First-principles data

HfP2S6 (Fdd2) / r2SCAN and r2SCAN+rVV10 / maximum Pockels coefficient r_max 4.35 pm/V / max. electro-optic FOM (n³r) 48.5 pm/V / largest electro-optic n³r normalised to the permittivity along the field 5.94 pm/V
Ag3P11 (Cm) / r2SCAN meta-GGA / maximum Pockels coefficient r_max 1.53 pm/V / max. electro-optic FOM (n³r) 51.4 pm/V / largest electro-optic n³r normalised to the permittivity along the field 4.64 pm/V
LaMg2TaN4 (Pmn21) / r2SCAN meta-GGA / maximum Pockels coefficient r_max 3.39 pm/V / max. electro-optic FOM (n³r) 42.8 pm/V / largest electro-optic n³r normalised to the permittivity along the field 2.98 pm/V
TbBS3 (Pna2_1) / r2SCAN meta-GGA / maximum Pockels coefficient r_max 3.29 pm/V / max. electro-optic FOM (n³r) 52.6 pm/V / largest electro-optic n³r normalised to the permittivity along the field 3.76 pm/V